DFT results

At the DFT (PBEsol) level, Fe2Sb3 [R-3c] shows a frequency of the lowest Γ-point optical mode (negative values denote imaginary frequencies) of 79.14 cm^-1. According to optB88-vdW, Ga substituting for Si in Pt5AgSi [P4/mmm] (1 in 4) (remark: doubtful: it includes the strain energy of another functional's geometry) has an energy of substitution of 0.87 eV. At the RS-DDH level, an Al substitutional on Si (Al_Si) in HfSn2SiO8 [I-4m2] (1-in-4 replacement) shows a calculated maximum bandgap in the neighbourhood of the Fermi energy of 3.470 eV, a calculated HOMO-LUMO energy gap ΔEHL of 1.224 eV, a net spin magnetisation per cell of 1 μ_B and a largest local magnetic moment (spin contribution) of 0.223 μ_B. According to DFT (PBEsol), the (11-20) surface of MnNiF6 [R-3] (4.9 Å film) has an ionization potential (IP) of 7.88 eV. At the DFT (PBEsol) level, the (10-10) MgSc4PtCu2 surface [R-3m] (6.7 Å thick) shows a workfunction of 3.41 eV. According to r2SCAN meta-GGA, the (11-20) AuIn2Sn2Sb surface [R-3m] (10.7 Å thick) has a workfunction of 4.21 eV. According to HSEsol, the (110) ScAg8 surface [I4/mmm] (12.2 Å thick) (remark: doubtful: it includes the strain energy of another functional's geometry) has a specific surface energy of 0.97 J/m². According to DFT-LDA, a neutral Ca vacancy (V_Ca) in ordered CaMg0.5Zn1.5 [P6_3/mmc] (36 atoms per supercell) has an average DOS within approximately ±0.4 eV of the Fermi level of 0.555 states/eV per atom. At the r2SCAN meta-GGA level, the (100) CsAuTe2Se surface [C2/c] (9.7 Å thick) shows an ionization potential (IP) of 4.75 eV. At the DFT-LDA level, the (100) Mn3Ga2Al2 surface [C2/m] (4.0 Å thick) shows an average DOS within approximately ±0.2 eV of the Fermi level of 0.993 states/eV per atom, a spin polarization P close to the Fermi level of -49.23 % and a largest local magnetic moment (spin contribution) of 3.680 μ_B. According to HSE06 hybrid DFT, a Pd substitutional on Pt (Pd_Pt) (4-fold site) in Y2Pt3AuAl4 [P-4m2] (1-in-12 replacement) has an average DOS within approximately ±0.4 eV of the Fermi level of 0.483 states/eV per atom. According to SG4, a Nb substitutional on Hf (Nb_Hf) in HfRhCuAl [F-43m] (1-in-8 replacement) has an energy of substitution of 0.87 eV. According to WC, a Sb substitutional on Si (Sb_Si) in MgCu2SiS2Se2 [Fmm2] (1-in-4 replacement) has a calculated maximum bandgap in the neighbourhood of the Fermi energy of 0.581 eV and a calculated HOMO-LUMO energy gap ΔEHL of 0.000 eV. At the WC level, ordered In0.5Al0.5P0.25As0.75 [P3m1] (remark: doubtful: it includes the strain energy of another functional's geometry) shows an E_form of -0.32 eV per atom. At the r2SCAN meta-GGA level, a Fe substitutional on vanadium (Fe_V) (4-fold site) in V3C2 [Cmcm] (1-in-18 replacement) shows an energy of substitution of 2.03 eV. According to DFT (PBEsol), Sr3CaPt2Pd [R3m] has a B0 of 49 GPa.